With r2SCAN ΔSCF on r2SCAN+rVV10 geometries, we obtain for a C atom (bonded to 3 H and C; one of 2 alike) of intact adsorbed acetone on hydroxylated monoclinic ZrO2 (-111) facet with 4.5 μ-OH groups per nm² (surface coverage 0.75 nm⁻²) (remark: not checked against measurements; a bond of the surface opens) a ΔBE(C 1s) relative to the C bonded to 3 H and C in gaseous (CH3)2CO of -1.53 eV, an initial-state part of the C 1s shift (relative to C bonded to 3 H and C in gaseous acetone) of -0.26 eV and a final-state (screening) part of the C 1s shift (relative to C bonded to 3 H and C in gaseous acetone) of -1.27 eV.

Calculations on the band of the O-H stretch of OH bonded to Si (one mode per cell) at the reacting site after the step Mg-O-H* + HfCl4 → Mg-O-HfCl3* + HCl (earlier: MgCp2 binds at O-H and loses Cp as CpH, then H2O replaces the grafted group's Cp with OH, releasing CpH) on α-cristobalite SiO2(101) surface with 4.9 single silanol groups per nm² (1.6 nm² per periodic cell) with DFT (PBEsol) (remark: such values missed their lab check in r2SCAN+rVV10; the product may have lower forms) yield a harmonic frequency of 3737 1/cm.

Calculations on the HCl + Ge(OH)(GeH3)2(OGeH3) reaction yielding GeH3(OH) + GeCl(OH)(GeH3)2 in water (non-ionized species at 1 mol·L⁻¹ in pure water, solvent not modeled explicitly) with LC-ωPBE-D3(BJ)/SMD//B3LYP-D4 (remark: checked against only a few measurements) yield a ΔG of reaction (25 °C) of -48.7 kJ/mol.

With LAK on r2SCAN geometries, we obtain for a Zn atom (neighbours O at 1.94, 1.97, 1.98 and 2.05 Å; nearest metal Zn at 2.49 Å; 3.64 Å from the defect) at interstitial H (charge +1; as a hydroxyl; nearest metals In at 2.6 Å, In at 2.7 Å, In at 2.7 Å, Zn at 2.8 Å and In at 2.9 Å) in amorphous InZnO_x (In/Zn = 2/1) (remark: such values missed their lab check; a learned potential made the glass; includes a lasting rearrangement of the glass) an electric quadrupole interaction constant C_Q(⁶⁷Zn) of 27.3 MHz and an EFG asymmetry parameter η of 0.45.

Calculations on an As dangling bond, one As, one Ga and one In backbond, near the Al2O3/In0.5Ga0.5As(001) interface with As-terminated In0.5Ga0.5As (1.4 Å into the In0.5Ga0.5As from interface 2, the lower As-terminated (001) face of In0.5Ga0.5As against Al2O3, total charge 0, reaction: As-H + H2O → As-OH + H2) with r2SCAN meta-GGA (remark: one path at one site in one model; an end point may not be fully relaxed; may include a change elsewhere in the stack; more than one step, with one saddle converged; not checked against measurements) yield an ETS − EFS of 0.45 eV.

Calculations on a single C adatom on bare NiSi(010), in the setting Pnma, whose b is the shortest axis with r2SCAN+rVV10 (remark: the thin slab distorts; the surface is metastable, as it has a lower form) yield a shortest distance to an Si atom at the most stable adsorption site of 1.80 Å, a zad − z_top(clean) at the lowest-energy site of 0.50 Å, a q_Bader at the most stable adsorption site of -2.02 e and an abs(μ_spin) on the adatom (Hirshfeld, lowest site) of 0.00 μB.

With RPBE on r2SCAN+rVV10 geometries, we obtain for a shorted metal-ferroelectric-metal structure of Pca2_1 HfO2(001) with Ti-terminated TiN(111) as top and bottom electrodes (8 cation planes thick, rock-salt TiN strained to fit the film, abrupt single-domain model, polarization counted from cubic fluorite, with 1/2 F added for each outermost cation at its top interface, polarized away from the top interface) (remark: the same calculation in HSE06 missed its lab check) an electron barrier height for polarization directed away from the interface of 1.24 eV, an electron Schottky barrier height with polarization pointing toward the interface of 1.19 eV, a hole barrier height for polarization directed away from the interface of 3.33 eV and a hole barrier height for polarization directed toward the interface of 3.38 eV.

With RPBE//rev-vdW-DF2, we obtain for the reaction TaCl5* → TaCl4* + Cl* on Si-terminated TaSi2(10-12) precovered with 17.7 Ta per nm² (1.53 nm² cell) (remark: the layer has a lower arrangement that the search missed; the surface itself rearranges) a transition-state level on the energy profile, with the gas-phase reactant as zero of -3.77 eV and a ΔEa,app (covered − clean), with gas-phase reference states of -3.95 eV.

Calculations on a Si dangling bond (backed by two Si and one Ge) with added Cl near the interface of SiO2 on Si0.5Ge0.5(001) strained to Si (0.8 angstroms inside the Si0.5Ge0.5 from interface 2) with r2SCAN meta-GGA (remark: one site in one model; shallow levels aren't counted; a lower structure may be missing) yield a thermodynamically stable charge state for all Fermi levels in the Si0.5Ge0.5 gap of 0.00 e.

Calculations on a Zn atom (bonded to 3 O; 3.54 Å from the defect) at an O vacancy (charge 0; the missing O was bonded to 2 In and 2 Zn; nearest metals Zn at 1.5 Å, In at 1.9 Å, In at 2.3 Å, Zn at 2.3 Å and Zn at 3.5 Å) in amorphous phase of In-Ga-Zn-O with 3:1:1 cation stoichiometry with HSE06 on r2SCAN geometries (remark: such values missed their lab check; a learned potential made the glass; it may ionize in a larger cell) yield an electric quadrupole interaction constant C_Q(⁶⁷Zn) of 48.8 MHz.

Calculations on the etch step Br2(g) → Br (on a further Si) + Br (on a further Si), with the surface's Si-Si parted (the first reaction of Br2 near the Si-Si back bond of (*Si)SiF3; once the site has reacted with 2 F2) on (2×1)-reconstructed Si(100) surface with each dimer atom capped by a single F (A_cell = 1.18 nm²) with HSE06-D3(BJ)//r2SCAN+rVV10 (remark: not checked against measurements) yield a ΔE_ads prior to reaction (< 0 when bound) of -0.27 eV and a product energy minus the sum of the isolated reactant energies of -2.76 eV.

Calculations on the Ar_{i} defect in alpha-bismuth selenide (using elemental reference phases for the atomic chemical potentials) with rev-vdW-DF2 with HSE06 band edges (remark: a lower state may be missing; not converged with the cell's size; not checked against measurements) yield an energy of defect formation with the Fermi level at the gap centre of 2.16 eV and an equilibrium charge state for a mid-gap Fermi level of 0.00 e.